lone Ti adatom at a step of W(110) whose edge runs along a close-packed row; r2SCAN+rVV10 (remark: this method missed its lab check on metal adatoms; the slab's magnetism may be an artefact); adsorption energy at the step foot, relative to the free atom (negative = bound) -5.825 eV
lone Ag adatom at a step of Nb(110) whose edge runs along a close-packed row; DFT (PBEsol) (remark: the same calculation in r2SCAN+rVV10 missed its lab check on metal adatoms); adsorption energy at the step foot, relative to the free atom (negative = bound) -3.526 eV
single Ir adatom at a B-type step on Ir(111) with 50% Co in the edge row, at every other site; r2SCAN+rVV10 (remark: this method missed its lab check on metal adatoms; the adatom is metastable, as it's lower once it enters or rearranges the surface; the added element's arrangement is assumed); adsorption energy at the step foot, relative to the free atom (negative = bound) -6.446 eV
a single Hf adatom at an A step (with a square microfacet) of Ag(111); r2SCAN+rVV10 (remark: this method missed its lab check on metal adatoms; the adatom is metastable, as it's lower once it enters or rearranges the surface); adsorption energy at the step foot, relative to the free atom (negative = bound) -4.274 eV
single Sn adatom at a square-microfacet (A-type) step on the Os(0001) surface; r2SCAN+rVV10 (remark: this method missed its lab check on metal adatoms); adsorption energy at the step foot, relative to the free atom (negative = bound) -5.961 eV
lone W adatom at a step of Pt(100) whose edge runs along a close-packed row; DFT (PBEsol) (remark: the same calculation in r2SCAN+rVV10 missed its lab check on metal adatoms; the adatom is metastable, as it's lower once it enters or rearranges the surface); adsorption energy at the step foot, relative to the free atom (negative = bound) -8.793 eV
lone Zr adatom at a step of Rh(100) whose edge runs along a close-packed row; r2SCAN+rVV10 (remark: this method missed its lab check on metal adatoms; the program warned about an electronic state; the slab's magnetism may be an artefact); adsorption energy at the step foot, relative to the free atom (negative = bound) -8.620 eV